When Ba3GeS5 in Pnma (at 300 K) is calculated with r2SCAN+rVV10, the frequency ω at which the normalized cumulative κ_L of 100 nm grains reaches 50% is 35 cm^-1 and the frequency ω at which the normalized cumulative κ_L of 100 nm grains reaches 90% is 105 cm^-1.

We ran r2SCAN on Sr3(BO3)As in P63/mmc (at 300 K) and found that its frequency ω at which the normalized cumulative κ_L of 100 nm grains reaches 50% is 67 cm^-1 and its frequency ω at which the normalized cumulative κ_L of 100 nm grains reaches 90% is 211 cm^-1.

When monoclinic silicon diphosphate in P21/c (at 600 K) is calculated with r2SCAN, the frequency ω at which the normalized cumulative κ_L of 100 nm grains reaches 50% is 140 cm^-1 and the frequency ω at which the normalized cumulative κ_L of 100 nm grains reaches 90% is 520 cm^-1.

We ran r2SCAN on BaBiO2Cl in Cmcm (at 300 K) and found that its frequency ω at which the normalized cumulative κ_L of 100 nm grains reaches 50% is 55 cm^-1 and its frequency ω at which the normalized cumulative κ_L of 100 nm grains reaches 90% is 341 cm^-1.